First-principles data

Q: What does r2SCAN+rVV10 give for an N atom (in C4H12HfN2; bonded to 2 C and Hf) of the adsorbed product of the step Hf(NMe2)3* → Hf(NMe2)2* + NMe2* (earlier: Hf(NMe2)4 dissociates at its bond to NMe2) on bare (100) face of TiN (coverage 0.86 per nm²) (remark: the program warned about the relaxation's electronic state; the product may have lower forms)?
A: The smallest bonded N–C distance is 1.44 angstrom, the longest N–C bond is 1.45 angstrom, the bond length d(N-Hf) is 2.04 angstrom and the vertical position with respect to the top non-H surface atom prior to adsorption is 3.5 angstrom.

Q: What does r2SCAN+rVV10 give for an N atom (in a molecule with no bond to the surface; bonded to 3 C; one of 2 alike) of intact adsorbed 1,3-dimethylimidazol-2-ylidene on Si(100)-(2×1) with every dimer capped by one OH and one H, the OH groups aligned on one side of the row (coverage 0.85 per nm²) (remark: the surface is metastable, as it has a lower form; at best metastable, as a reacted form is lower)?
A: The smallest bonded N–C distance is 1.36 angstrom, the longest N–C bond is 1.45 angstrom and the vertical position with respect to the top non-H surface atom prior to adsorption is 2.6 angstrom.

Q: What does r2SCAN+rVV10 give for an N atom (in C8H25N4Sn; bonded to 2 C and Sn, and to Hf of the surface) of reacted Sn(NMe2)4 (turned into C8H25N4Sn (with H from the slab, on Hf and O)) on hydroxylated (001) surface of monoclinic HfO2 with 7.6 bridging OH groups per nm² (coverage 0.95 per nm²) (remark: other products may be lower)?
A: The smallest bonded N–C distance is 1.47 angstrom, the longest N–C bond is 1.48 angstrom, the bond length d(N-Sn) is 2.14 angstrom, the r(N_ads–Hf_surf) is 2.44 angstrom and the vertical position with respect to the top non-H surface atom prior to adsorption is 1.2 angstrom.

Q: What does r2SCAN+rVV10 give for an N atom (in C8H17FeN2; bonded to 2 C and Fe; accepting an H bond from O; one of 2 alike) of the adsorbed product of the step O-H* + Fe(iPr-amd)2 → O-Fe(iPr-amd)* + HiPr-amd (iPr-amd = N,N'-diisopropylacetamidinato) on α-cristobalite SiO2(101) with 4.9 Q³ silanols/nm² (coverage 0.61 per nm²) (remark: the product may have lower forms)?
A: The smallest bonded N–C distance is 1.34 angstrom, the longest N–C bond is 1.47 angstrom, the bond length d(N-Fe) is 2.13 angstrom, the length of the hydrogen bond accepted from oxygen, measured between H and the acceptor is 1.79 angstrom and the vertical position with respect to the top non-H surface atom prior to adsorption is 1.5 angstrom.

Task: estimate the r2SCAN+rVV10 result for an N atom (bonded to 2 C and Si, and to Ru of the surface) of intact adsorbed SiH2(NEt2)2 on Ru(0001), with a quarter layer of O in hcp hollows (2×2) (coverage 0.57 per nm²) (remark: partly dissociated, with a bond stretched by over 18%; at best metastable, as a reacted form is lower; a bond of the surface opens).
Answer: smallest bonded N–C distance 1.48 angstrom, longest N–C bond 1.49 angstrom, bond length d(N-Si) 1.80 angstrom, r(N_ads–Ru_surf) 2.42 angstrom and vertical position with respect to the top non-H surface atom prior to adsorption 1.3 angstrom

Q: What does r2SCAN+rVV10 give for an N atom (in C6H17HfN2O; bonded to 2 C and Hf) of the adsorbed product of the step O-Hf(NEtMe)3* + H2O → O-Hf(NEtMe)2(OH)* + HNEtMe (earlier: Hf(NEtMe)4 binds at O-H and loses NEtMe as HNEtMe) on amorphous InGaZnO4 with a surface OH density of 6.9 nm⁻² (coverage 0.86 per nm²) (remark: one small patch, and a learned potential made the glass; the surface is metastable, as it has a lower form; the product may have lower forms)?
A: The smallest bonded N–C distance is 1.45 angstrom, the longest N–C bond is 1.46 angstrom, the bond length d(N-Hf) is 2.04 angstrom and the vertical position with respect to the top non-H surface atom prior to adsorption is 2.2 angstrom.

Q: What does r2SCAN+rVV10 give for an N atom (bonded to 2 C and Si, and to Zn of the surface; one of 2 alike) of intact adsorbed SiMe2(NMe2)2 on hydroxylated wurtzite ZnO(0001) with a bridging OH density of 5.6 × 10¹⁴ cm⁻² (coverage 0.92 per nm²) (remark: the slab has an unscreened polarization field; a bond of the surface opens)?
A: The smallest bonded N–C distance is 1.47 angstrom, the longest N–C bond is 1.48 angstrom, the bond length d(N-Si) is 1.88 angstrom, the r(N_ads–Zn_surf) is 2.11 angstrom and the vertical position with respect to the top non-H surface atom prior to adsorption is 0.9 angstrom.